compound	space group	system	functional	ionization potential [eV]
ordered NaIn<sub>0.5</sub>Ga<sub>0.5</sub>Se<sub>2</sub>	I-4	(100) surface plane, 6.7 Å thick layer	optB88-vdW	5.47